[DD-RSH-CAM] potassium lithium bismuth oxide KLi6BiO6 (R-3m), Si_Bi, 1 in 4: calculated largest E_g near the Fermi energy = 2.703 eV, calculated E_LUMO − E_HOMO = 1.977 eV, total magnetic moment per cell = 1 μB, highest spin magnetic moment among all atomic sites = 0.171 μB
[MACE-MPA-0 (machine-learned potential)] intermetallic TiMnPtAl (F-43m): volume per atom = 14.0 Å^3/atom
[HSE06] ordered ZnS0.5Se0.375Te0.125 (Pmm2), Se_S^0 (site 2 of 2), 32-atom cell: average outward displacement of the defect's nearest neighbors = 0.086 Å, largest atomic shift in the host crystal = 0.099 Å
[PBEsol] lanthanum iridium rhodium germanide La2Ir3RhGe4 (P-4m2), V_Ge^0 (site 3 of 3), 30-atom cell: DOS within ~0.4 eV of E_F = 0.567 states/eV per atom
[r²SCAN] CuBiSF2 (Cmcm), (110) surface, 3.7 Å film: surface energy per unit area = 0.21 J/m²
[MACE-MPA-0 (machine-learned potential)] intermetallic AuZn5 (P2_1/m), (010) surface, 12.0 Å film (remark: doubtful): surface energy per unit area = 0.74 J/m²
[LDA] Na3Ba3As2Bi, (10-10)-oriented slab, about 7 Å thick (on the ordered crystal's own axes), with Ca for the outermost Ba: electron affinity (EA) = 3.06 eV
[PBEsol] ordered Ba1.5Ca0.5Ag2SeTeF2 (I4mm): volume per atom = 22.0 Å^3/atom